Compound & Space group & Functional & Remark & Enthalpy of mixing ΔH$_{mix}$ from the Pm-3m end members BaTiO$_3$ and CaTiO$_3$ [meV per atom] \\
\hline
BaCa3Ti4O12 & Im-3m & r2SCAN meta-GGA & doubtful: the cell and its end members may not have kept one structure & 8.775 \\
Ba3CaTi4O12 & Im-3m & SevenNet-0 (machine-learned potential) & doubtful: the cell and its end members may not have kept one structure & 9.132 \\